First-principles data

We ran PBEsol ΔSCF on r2SCAN+rVV10 geometries on a Hf atom (in C6H15HfN2; bonded to 2 N and C, and to 2 O of the surface) of the adsorbed product of the step O-Hf(NEtMe)3* → O-Hf(NEtMe)(NMeCHMe)* + HNEtMe (earlier: Hf(NEtMe)4 binds at O-H and loses NEtMe as HNEtMe) on hydroxylated monoclinic HfO2(-111), with 2.3 terminal OH and 2.3 bridging OH per nm² (coverage 0.76 per nm²) (remark: its lab check passed, but had no case like this; its calibration, in a metal, may not carry over; the product may have lower forms; less sure for a transition metal in a compound) and found that its BE(Hf 4f7/2) relative to E_vac of the surface prior to adsorption (single-line experimental calibration) is 20.18 eV. We ran r2SCAN ΔSCF on r2SCAN+rVV10 geometries on a Hf atom (in C9H24HfN3; bonded to 3 N, and to O of the surface) of the adsorbed product of the step O-H* + Hf(NEtMe)4 → O-Hf(NEtMe)3* + HNEtMe on a-SiO2 functionalized with OH at 4.1 groups/nm² (areal coverage of 0.69 per square nanometer) (remark: its lab check passed, but had no case like this; one small patch, and a learned potential made the glass; the surface is metastable, as it has a lower form; its calibration, in a metal, may not carry over; the product may have lower forms; less sure for a transition metal in a compound) and found that its BE(Hf 4f7/2) relative to E_vac of the surface prior to adsorption (single-line experimental calibration) is 21.19 eV.